Computed values

| crystal | case | functional | remark | result |
|---|---|---|---|---|
| adsorbate-free Ta (110) facet | surface Ta atom (bonded to 10 Ta, and to 2 Cl of the adsorbate; level with the adsorbate-free surface's top heavy atom) beside reacted WCl5 (split into ClW (on Ta) and 4 × Cl (on Ta)), surface coverage 0.81 nm⁻² | PBEsol ΔSCF on r2SCAN+rVV10 geometries | its lab check passed, but had no case like this; other products may be lower | BE(Ta 4f7/2) relative to the Fermi edge with single-line experimental calibration 22.17 eV; Ta 4f7/2 chemical shift referenced to the substrate's own Ta 4f7/2 line 0.61 eV |
| bare cubic TaN(100), distorted | surface Ta atom (bonded to 5 N, and to C of the adsorbate; 0.5 Å below the adsorbate-free surface's top heavy atom) beside reacted CH3F (split into CH3 (on Ta) and F (on Ta)), coverage 0.65 per nm² | r2SCAN ΔSCF on r2SCAN+rVV10 geometries | its lab check passed, but had no case like this; the thin slab distorts; the surface is metastable, as it has a lower form; the slab is probably too thin, so it may be 0.4 eV off; its calibration, in a metal, may not carry over; other products may be lower | BE(Ta 4f7/2) relative to the Fermi edge with single-line experimental calibration 23.80 eV |